Q: What does PBE give for a (10-10)-oriented surface of C2HfZr (R-3m, No. 166) (thickness t = 4.7 Å) (remark: doubtful: it includes the strain energy of another functional's geometry)?
A: The surface energy is 4.05 J m⁻².

Task: estimate the PBEsol result for a (001)-oriented surface of bcc niobium (thickness t = 14.7 Å).
Answer: DOS within ~0.2 eV of EF 1.157 states/eV per atom

Q: What does r²SCAN+D3(BJ)-ATM give for BiBr9Cs3Sb (P3m1, No. 156)?
A: The V/N is 38.0 Å³ per atom.

Task: estimate the PBEsol result for Ga_Si in GePt2Si (P2_1/m, No. 11) (1 in every 8 substituted).
Answer: DOS within ~0.4 eV of EF 0.246 states/eV per atom

Q: What does PBE give for the (10-10) surface of TiCrS2 (P-3m1) (5.9 Å film)?
A: The computed band gap Eg is 0.00 eV.

Q: What does r²SCAN give for Mg_Ga in AlGaNP (R3m, No. 160) (doped with 7.69% magnesium)?
A: The lattice parameter along the a axis is 3.447 angstrom, the c lattice constant is 17.62 angstrom, the mean dopant–nearest-neighbour distance is 1.998 angstrom and the change in average atomic volume is -0.174 %.

Q: What does TPSS give for Al5AsGa3Sb7 (P1, No. 1)?
A: The electron band mass is 0.05 m0.

Q: What does r²SCAN give for C2Hf3N4Ti3 (Cm, No. 8)?
A: The DOS within ~0.4 eV of EF is 0.295 states/eV per atom.